1. HI* → H* + I* on I-precovered Ru(0001) (5.9 I atoms/nm²), surface cell area 1.02 nm²: RPBE//rev-vdW-DF2 (remark: the saddle is mainly another motion than the bond's breaking; the reactant is unbound in this method, so this means little) forward barrier Ea,fwd, referenced to the adsorbed reactant 0.22 eV
2. reaction Si(CH3)2(OC(CF3)(CHC(CF3)(O)))* → hfac* + Si(CH3)2* on Ir(111), hfac: hexafluoroacetylacetonate: rev-vdW-DF2 (remark: this method missed its lab check) forward barrier Ea,fwd, referenced to the adsorbed reactant 0.68 eV